First-principles data

* ZnGa3As4 (I-42m): DFT-r2SCAN energy of formation -0.3 eV/atom
* CaAgAu2Zn2 (P-3m1): DFT-r2SCAN energy of formation -0.4 eV/atom
* LuAsP4 (P2_1/m): DFT-r2SCAN energy of formation -0.6 eV/atom
* Sc3AsTe2 (C2/c): DFT-r2SCAN energy of formation -1.4 eV/atom
* K3Sr2UO6 (C2/m): r2SCAN+U energy of formation -2.8 eV/atom
* PdPt3Si2 (Pmc21): DFT-r2SCAN energy of formation -0.7 eV/atom
* Fr2Sn3Te5 (C2/m): r2SCAN+rVV10 energy of formation -0.6 eV/atom
* K2NaMnF6 (I4/mmm): r2SCAN+U energy of formation -3.0 eV/atom